Calculated properties

PBE run on Mo2NbGe6 [#21] finished: density = 8.460 g/cm3, average nearest-neighbor distance ⟨dNN⟩ = 2.655 angstrom, unit cell dimension a = 4.926 angstrom, b-axis lattice constant = 8.481 angstrom, c = 6.771 angstrom, average distance from the Mo site to its 10 nearest neighbors = 2.765 angstrom
PBEsol run on RuPd2NiGe4 [#6] finished: density = 9.304 g/cm3, average nearest-neighbor distance ⟨dNN⟩ = 2.434 angstrom, unit cell dimension a = 5.737 angstrom, b-axis lattice constant = 3.252 angstrom, c = 6.343 angstrom, conventional unit cell angle β = 90.35 degrees
PBE run on MoRe [#65], under 16 GPa pressure finished: density = 15.99 g/cm3, average nearest-neighbor distance ⟨dNN⟩ = 2.669 angstrom, minimum Mo–neighbor distance d_min = 2.669 angstrom
r²SCAN run on WMoS3O [#44] finished: density = 6.500 g/cm3, average nearest-neighbor distance ⟨dNN⟩ = 2.180 angstrom, unit cell dimension a = 6.351 angstrom, b-axis lattice constant = 8.245 angstrom, c = 7.648 angstrom
PBE run on In [#139] finished: density = 6.929 g/cm3, average nearest-neighbor distance ⟨dNN⟩ = 3.353 angstrom [measured: density 7.28 g/cm³ (298 K, from structural data)]
PBEsol run on KInHf2Se6 [#38] finished: density = 5.834 g/cm3, average nearest-neighbor distance ⟨dNN⟩ = 2.690 angstrom, unit cell dimension a = 10.11 angstrom, b-axis lattice constant = 7.449 angstrom, c = 7.447 angstrom, average distance from the In site to its 5 nearest neighbors = 2.810 angstrom
PBEsol run on Sr2Mg3As2O2 [#139] finished: density = 4.298 g/cm3, average nearest-neighbor distance ⟨dNN⟩ = 2.450 angstrom, unit cell dimension a = 4.166 angstrom, c = 19.15 angstrom, average distance from the Sr site to its 4 nearest neighbors = 2.608 angstrom
PBEsol run on ThCrSe3 [#63] finished: density = 8.010 g/cm3, average nearest-neighbor distance ⟨dNN⟩ = 2.625 angstrom, unit cell dimension a = 3.976 angstrom, b-axis lattice constant = 11.70 angstrom, c = 9.287 angstrom, average distance from the Cr site to its 6 nearest neighbors = 2.561 angstrom